Simulation summary

We ran transition-state theory on r2SCAN+rVV10 on the reaction SiH4(g) + H* → SiH3* + H2(g) (exchange with a surface group; the molecule's Si atom gives one of its own H atoms to the leaving group, and takes the surface's) at a surface Ge atom on H/Ge(110) (1.36 nm² surface cell) (remark: not checked against measurements; a lower path may exist) and found that its log10 of the gas-surface reaction rate in s⁻¹ per free site at a reactant gas pressure of 1 Torr and 300 °C is -13.7, its log10 of the gas-surface reaction rate in s⁻¹ per free site at a reactant gas pressure of 1 Torr and 400 °C is -10.8 and its log10 of the gas-surface reaction rate in s⁻¹ per free site at a reactant gas pressure of 1 Torr and 500 °C is -8.6. We ran ωB97X-D3(BJ) on the encounter complex in the gas-phase protolytic reaction of WO₂Cl₂ with CH₃OH yielding WO₂(CH₃O)Cl and HCl (multiplicity: singlet) and found that its entropy relative to the separated reactants at 298 K and 1 bar is -157.1 J/(mol K) and its Hirshfeld fragment charge (first reactant) is -0.26 e. When MoO₂F₂ on B-precovered Mo(110) (23.2 B/nm²) (surface cell area 1.12 nm²) is calculated with rev-vdW-DF2, the d(Mo–F) in the adsorbate is 1.86 angstrom and the d(Mo–O) in the adsorbate is 1.69 angstrom. When a V_Hf center in dihafnium silicide (Hf₂Si) (space group I4/mcm) is calculated with PBEsol + transition-state theory with r2SCAN vibrations (remark: the same calculation in r2SCAN missed its lab check on diffusion in compounds), the log10(D_defect,c / cm² s⁻¹) at 300 °C is -18.0. When Ga_BV_N in an unsupported honeycomb BN monolayer (h-BN) is calculated with HSE06 (remark: the conduction band edge is a weakly bound state; such values missed their lab check), the donor ionization energy (0/1+) is 3.89 eV and the transition level ε(1-/0) measured down from the CBM is 1.39 eV. When the first TS on the Si-N cleavage pathway for OH⁻ attack on the silicon nitride model cluster Si(NH₂)₂F-NHSiH₃ (solvent: water) (no further explicit waters, etchant at 1 mol/L, associative path; at this point: Si-O forms) is calculated with B3LYP-D4/C-PCM, the internuclear distance of the scissile Si–N bond to the leaving group is 1.723 angstrom, the imaginary frequency magnitude is 164 cm-1, the internuclear distance of the nascent Si–O bond is 2.744 angstrom and the ∠(incoming group···central atom–leaving group) is 83 degrees. When the ScSi(010) surface reaction cyclo[C(CH₃)(SiCl₂)CHCHCHCH](ad) → cyclo[C(CH₃)(SiCl)CHCHCHCH](ad) + Cl(ad) (Sc/Si-terminated, axis convention c < a < b) is calculated with harmonic transition-state theory on r2SCAN+rVV10//rev-vdW-DF2 (remark: the same calculation in rev-vdW-DF2 missed its lab check on barriers), the log10 kf(200 °C) in s⁻¹ is 9.4, the log10 kf(300 °C) in s⁻¹ is 10.1 and the log10 kf(400 °C) in s⁻¹ is 10.6. When an F atom (in C2F3O2; bonded to C; one of 3 alike) of the adsorbed product of the step OH* + CF3COOH → O2CCF3* + H2O on ZnO(0001) (wurtzite, hydroxylated, 5.6 bridging OH/nm²) (at a coverage of 0.92/nm²) is calculated with r2SCAN ΔSCF on r2SCAN+rVV10 geometries (remark: not checked against measurements; the slab has an unscreened polarization field; the product may have lower forms), the F 1s binding energy minus that of F bonded to C in gaseous CF₃COOH is -2.53 eV, the F 1s initial-state shift vs. C-bound F in CF₃COOH(g) is -1.49 eV and the final-state contribution to the F 1s core-level shift relative to F bonded to C in gas-phase CF₃COOH is -1.04 eV.